With r²SCAN+rVV10//rev-vdW-DF2, we obtain for WO((CH3)3CN)* → W((CH3)3CN)* + O* on W(110) (remark: this method puts whole depositions too far uphill; a bond is so stretched that an adsorbate may be little more than its pieces; a ligand is bound by another atom than usual) a reaction energy (each species adsorbed separately) of -0.53 eV.